Within r2SCAN meta-GGA, phosphorus in an interstitial position (P_i) in Ni3Si [Pm-3m, cubic] (most stable position, P coordination: 6 Ni + 2 Si) is found to have a d_min(P-Ni) of 2.01 Å, a d_min(P-Si) of 2.29 Å and a shortest distance from P to any Ni site of the undistorted host lattice of 1.32 Å.